Simulation summary

We ran r²SCAN+rVV10 on orthorhombic OsIr2 (Immm) and found that its energy of formation is 0.00 eV/atom. When the (211) face of orthorhombic TlAsS3 (Immm) is calculated with r²SCAN+rVV10, the surface energy is 0.22 J/m2. We ran DFT (r2SCAN) on a neutral N vacancy in Th5N4H8 (P-1) (N-rich) and found that its defect formation energy is 3.96 eV. We ran optB86b-vdW on tetragonal BaMgSi (P4/nmm) and found that its computed band gap is 0.00 eV. When the (0001) face of hexagonal Au2In3 (P63/mmc) is calculated with DFT (r2SCAN), the work function is 3.76 eV. We ran DFT (r2SCAN) on rhombohedral Ba2Mg4Cu6Si3 (R-3m) (remark: the magnetic order is undecided) and found that its net moment is 0.03 μB/atom. We ran r²SCAN+rVV10 on orthorhombic CdIn2GeP4 (Pmn21) and found that its bulk modulus is 73 GPa. When tetragonal ordered HgTe0.75S0.25 (P-4m2) is calculated with r²SCAN+rVV10, the net moment is 0.00 μB/atom.